First-principles data

We ran r2SCAN ΔSCF on r2SCAN+rVV10 geometries on a surface O atom (bonded to Si, and to Sn of the adsorbate; 0.4 Å below the adsorbate-free surface's top heavy atom) beside the adsorbed product of the step O-Sn(NMe2)3* → O-SnH(NMe2)2* + MeN=CH2 (earlier: Sn(NMe2)4 binds at O-H and loses NMe2 as HNMe2) on α-cristobalite SiO2(101) with 4.9 single silanols per nm² (coverage 0.61 per nm²) (remark: its lab check passed, but had no case like this; the product may have lower forms) and found that its binding energy Eb of the oxygen 1s level with respect to the vacuum level of the surface without adsorbates (calibrated to one measured line) is 537.12 eV, its ΔBE(O 1s) vs. the substrate peak is -0.85 eV, its initial-state O 1s chemical shift referenced to the substrate signal is -0.29 eV and its O 1s XPS shift due to final-state effects, measured from the substrate's own peak is -0.56 eV.